Calculated properties

- otherwise hydrogen-saturated 2×1 silicon (001) surface, band of the rock of CH3 bonded to Si (mixed with the wag of SiH2 bonded to C and Ge; Si-C stretch of CH3 bonded to Si; the lower in wavenumber of 2 such; one mode per cell) at the reacting site after the step SiH3CH3(g) → SiH2CH3* + H* (at the two atoms of one dimer (bare Ge and bare Ge)), slab model with a cell area of 2.4 nm²: r2SCAN+rVV10 (remark: the product may have lower forms) ν̃_harm 673 cm^-1, harmonic band position after H → D exchange 497 cm^-1
- β-Si3N4 (P63/m), Mg on Si's site next to Si on N's site, charge +1, Cs symmetry, local vibrational mode: the only one, mostly of atoms other than the defect's Si, in a phonon gap: r²SCAN (remark: its lab check passed, but had no case like this) ν_harm 798 cm^-1
- α-cristobalite SiO2(101) with 4.9 single silanols per nm², band of the bend of OH bonded to Si (one mode per cell) at the reacting site after the step O-H* + RuCp2 → O-Ru(C5H5)* + CpH, 1.6 nm² cell: rev-vdW-DF2 (remark: such values missed their lab check in r2SCAN+rVV10; the product may have lower forms) ν̃_harm 1036 cm^-1
- α-Al2O3 (R-3c), C dopant on an Al site adjacent to a Zn dopant on an Al site (CAl–ZnAl), charge +2, C1 symmetry, local vibrational mode: the 2nd highest of 3: PBEsol at r2SCAN's lattice (remark: its lab check passed, but had no case like this) ν_harm 1354 cm^-1
- NH2/H-terminated AlN(10-10) (one NH2 on each surface Al, one H on each surface N), band of the wag of NH2 bonded to Al (one mode per cell) at the reacting site after the step N-H* + HfCl4 → N-HfCl3* + HCl, slab model with a cell area of 0.9 nm²: r2SCAN+rVV10 (remark: noisy force constants; the product may have lower forms; less sure, as it couples to atoms that were held) ν̃_harm 480 cm^-1, harmonic band position after H → D exchange 353 cm^-1
- Ge(100)-(2×1), with one H on each dimer atom, gain peak (mostly the rock of CH3 bonded to N) in the infrared difference spectrum (after less before, reacting groups only, field normal to the surface, 20 cm-1 line width) of the step Ge-H* + SiMe3(NMe2) → Ge-NMe2* + SiHMe3, 1.3 nm² cell: r2SCAN+rVV10 (remark: the product may have lower forms) ν̃_harm 1149 cm^-1